compound	symmetry	method	result
Lu₂OsB₆	Pbam, No. 55	r2SCAN meta-GGA	NN B–B separation 1.72 Å; Os–B nearest-neighbor distance 2.31 Å; Lu–B nearest-neighbor distance 2.54 Å
Fr₂NaTlI₆	Fm-3m, No. 225	HSE06 hybrid DFT	computed E_gap 0.64 eV
C₂₆H₃₂Cl₂N₄NiO₂	P-1, No. 2	r2SCAN+rVV10	effective DOS Nv (T = 300 K) 1.2e+20 per cm³; energy separation to the next valence band of the same spin 0.37 eV; E_VBM − E_VBM(opposite spin) 0.39 eV
Sc₂MgAu₂	P4/mbm, No. 127	r2SCAN meta-GGA	number of electrons in occupied 3d states per Sc atom 1.9; normalized first moment of the occupied Sc 3d projected density of states about EF -2.09 eV; number of electrons in occupied 5d states per Au atom 9.6; normalized first moment of the occupied Au 5d projected density of states about EF -5.27 eV